Simulation summary

Task: estimate the hybrid DFT (HSE06) result for tetragonal As4GeMg2Si (space group I-4) (remark: doubtful: it includes the strain energy of another functional's geometry).
Answer: mixing energy relative to MgSiAs2 and MgGeAs2 in the I-42d structure -0.383 meV per atom